* Pd2Pt5Zn (space group #12), neutral platinum-site vacancy (V(Pt)) (next to 4 Pd, 6 Pt and 2 Zn), 32-atom cell: TM density of states within about 0.4 eV of the Fermi level 1.026 states/eV per atom
* Au14InPd (space group #38), neutral gold-site vacancy (V(Au)) (site 6 of 7), 32-atom cell: DFT (r2SCAN) density of states within about 0.4 eV of the Fermi level 0.268 states/eV per atom
* PtSe2Te2Zr (space group #156), substitutional iodine impurity at the selenium site (I(Se)) (next to 3 Zr), 1 in 8: TM density of states within about 0.4 eV of the Fermi level 0.302 states/eV per atom
* Ta3B2 (space group P4/mbm), Ir substituting for Ta (6-fold site), 1 in 18: r2SCAN+rVV10 density of states within about 0.4 eV of the Fermi level 0.264 states/eV per atom
* Pt2GeSi (space group Pmc21), neutral Pt vacancy (site 3 of 4), 32-atom cell: rev-vdW-DF2 density of states within about 0.4 eV of the Fermi level 0.275 states/eV per atom
* Fe2LaNP (space group #63): hybrid DFT (HSE06) density of states within about 0.4 eV of the Fermi level 0.367 states/eV per atom
* AsGaIn2P2 (space group #164), substitutional tin impurity at the arsenic site (Sn(As)), 1 in 4: WC density of states within about 0.4 eV of the Fermi level 0.425 states/eV per atom
* GaMnRh2 (space group #225): v2-sregTM density of states within about 0.4 eV of the Fermi level 0.607 states/eV per atom, spin polarisation near the Fermi level 72.00 %, largest spin moment on one atom 3.497 μB
* FeMnNi4Pd2 (space group #25): DFT-PBEsol density of states within about 0.4 eV of the Fermi level 0.885 states/eV per atom, spin polarisation near the Fermi level -22.62 %, largest spin moment on one atom 3.368 μB
* B2 AlPd (space group #221), substitutional copper impurity at the aluminum site (Cu(Al)), 1 in 16: MS1 density of states within about 0.4 eV of the Fermi level 0.322 states/eV per atom
* Al4Ca3Sn2 (space group #157), neutral aluminum-site vacancy (V(Al)) (9-fold site), 54-atom cell: r2SCAN+D3(BJ)-ATM density of states within about 0.4 eV of the Fermi level 0.360 states/eV per atom
* BIr2NiSc (space group #123), neutral nickel antisite on the iridium site (Ni(Ir)), 30-atom cell: DFT (LDA) density of states within about 0.4 eV of the Fermi level 0.332 states/eV per atom
* Ba2Zn3Ga4Sn (space group P-4m2), neutral Ga vacancy (site 2 of 3), 30-atom cell: DFT-PBEsol density of states within about 0.4 eV of the Fermi level 0.361 states/eV per atom
* IrCoPbO6 (space group P312): hybrid DFT (HSE06) density of states within about 0.4 eV of the Fermi level 0.202 states/eV per atom
* AgCuNiSn (space group R-3m), neutral Sn vacancy (next to 2 Cu and 6 Ni), 32-atom cell: HSEsol density of states within about 0.4 eV of the Fermi level 0.291 states/eV per atom
* Ge4La2Pd3Ti (space group #115), neutral palladium-site vacancy (V(Pd)) (4-fold site), 30-atom cell: WC density of states within about 0.4 eV of the Fermi level 0.553 states/eV per atom
* CaO4Ti2 (space group #63): GAM density of states within about 0.4 eV of the Fermi level 0.509 states/eV per atom
* ScZr3N4 (space group Pm-3m): DFT (r2SCAN) density of states within about 0.4 eV of the Fermi level 0.300 states/eV per atom
* IrRuScTa (space group #216), substitutional hafnium impurity at the tantalum site (Hf(Ta)), 1 in 8: AM05 density of states within about 0.4 eV of the Fermi level 0.805 states/eV per atom
* Al3MoTi4 (space group #123): DFT (r2SCAN) density of states within about 0.4 eV of the Fermi level 0.772 states/eV per atom
* SnGe3 (space group R3m), P substituting for Ge (next to 4 Ge), 8.33% P: WC density of states within about 0.4 eV of the Fermi level 0.185 states/eV per atom
* TeTi2 (space group #139), substitutional zirconium impurity at the titanium site (Zr(Ti)), 1 in 18: r2SCAN+SOC density of states within about 0.4 eV of the Fermi level 0.814 states/eV per atom
* Si5Sn (space group #36): WC density of states within about 0.4 eV of the Fermi level 0.070 states/eV per atom
* HfNZr2 (space group #71): HISS density of states within about 0.4 eV of the Fermi level 0.359 states/eV per atom
* bismuth oxytelluride (Bi2O2Te) (space group #139): PBEsol+U density of states within about 0.4 eV of the Fermi level 0.074 states/eV per atom
* A15 GeV3 (space group #223), substitutional chromium impurity at the germanium site (Cr(Ge)), 1 in 8: hybrid DFT (HSE06) density of states within about 0.4 eV of the Fermi level 0.788 states/eV per atom
* B4Ta3 (space group #71), substitutional strontium impurity at the tantalum site (Sr(Ta)) (7-fold site), 1 in 15: DFT (r2SCAN) density of states within about 0.4 eV of the Fermi level 0.222 states/eV per atom
* Fe13Ge3 (space group #221), substitutional tungsten impurity at the iron site (W(Fe)) (site 2 of 4), 1 in 26: DFT (r2SCAN) density of states within about 0.4 eV of the Fermi level 0.663 states/eV per atom, spin polarisation near the Fermi level -45.41 %, net spin moment of the cell 60.6 μB, largest spin moment on one atom 2.869 μB
* Ta3TiVC5 (space group R3m): hybrid DFT (HSE06) density of states within about 0.4 eV of the Fermi level 0.278 states/eV per atom
* Mo2Ta2W3 (space group #12): r2SCAN+SOC density of states within about 0.4 eV of the Fermi level 0.454 states/eV per atom
* α-tin, substitutional iron impurity (Fe(Sn)), 12.5% Fe: BLYP density of states within about 0.4 eV of the Fermi level 0.680 states/eV per atom, spin polarisation near the Fermi level -24.56 %, net spin moment of the cell 2.943 μB, largest spin moment on one atom 2.800 μB
* Ag3Te (space group #221), substitutional lead impurity at the silver site (Pb(Ag)), 1 in 24: MS-PBEl density of states within about 0.4 eV of the Fermi level 0.223 states/eV per atom